Crystal; Space group; System; Method; Remark; Result
Ag₄Ca₂Ba₂Te₃SF₄; I4mm; -; DFT (r2SCAN); -; formation energy -2.1 eV/atom
WNb₂TaP₄; Pmm2; neutral missing Nb atom (VNb) (site 1 of 2), 32-atom supercell; DFT (r2SCAN); doubtful: the average over energy may be far from the value at the Fermi level itself, and can even change the other way; density of states within about 0.4 eV of the Fermi level 0.326 states/eV per atom
ordered PtS₀.₈Se₁.₂; P-3m1; neutral missing S atom (VS) (site 2 of 2), 45-atom supercell; r²SCAN+D3(BJ); -; "mean outward shift of the defect site's first shell of neighbours 0.019 Å; largest shift of a host atom 0.160 Å"
InGa6As7; Cm; P substituting for As (site 5 of 7), 1 in 21; DFT (r2SCAN); -; "lattice constant a 6.997 Å; lattice constant b 4.039 Å; lattice constant c 23.27 Å; mean distance from the doped site to its 4 nearest neighbours 2.400 Å; change in volume per atom -0.684 %"
Sc₆Mg₂O; Fm-3m; Li substitutional on Mg (LiMg), 1 in every 8 substituted; DFT-PBEsol; -; density of states within about 0.4 eV of the Fermi level 1.175 states/eV per atom
Bi₂SrO₄; R-3m; Sn substitutional on Bi (SnBi), 1 in every 8 substituted; vdW-DF; doubtful: it includes the strain energy of another functional's geometry; substitution energy 0.0 eV
Ag₃AsS₄; I-42m; Se substitutional on S (SeS), 1 in every 32 substituted; DFT (r2SCAN); -; substitution energy 0.1 eV
ZrHf₃N₃; R3m; (11-20)-oriented surface, film 4.8 angstroms in thickness; HSE12s; doubtful: it includes the strain energy of another functional's geometry; surface energy 2.5 J/m2
SnFe₂Sr₂BaO₉; P-3m1; -; DFT (LDA); -; largest spin moment on one atom 2.827 μB
Sn₂AgSb; R-3m; Pb substitutional on Sn (PbSn), 1 in every 14 substituted; DFT-PBEsol; -; substitution energy 0.2 eV
SnZn₃Pt₄Ca₂; P-4m2; -; HISS; -; density of states within about 0.4 eV of the Fermi level 0.295 states/eV per atom
In₂Sc₄O; I4/mmm; neutral Sc on the In site (ScIn), vs. pure elements, 35 atoms/cell; DFT (r2SCAN); -; formation energy 3.0 eV
SnPbTeS; Pmmm; -; SCAN; doubtful: it includes the strain energy of another functional's geometry; energy of mixing from PbSnS2 and PbSnTe2 in the P4/mmm structure 78.50 meV/atom
SnRh₄Sc₅; P4/mmm; (110)-oriented surface, film 8.9 angstroms in thickness; r²SCAN+D3(BJ); doubtful: it includes the strain energy of another functional's geometry; surface energy 1.9 J/m2
HfZrInAl; P4mm; neutral Hf interstitial, 32-atom cell; DFT (r2SCAN); -; largest shift of a host atom 0.675 Å
PbBa₃O₄; Amm2; -; HSE06+D3; -; mean distance from Ba to its 4 nearest neighbours 2.722 Å